Calculated properties

Na4SeS5 (Cm) / HSE03 (remark: doubtful: it includes the strain energy of another functional's geometry) / E_mix (ref. Na2S3 and Na2Se3, both Cmc21) 3.813 meV per atom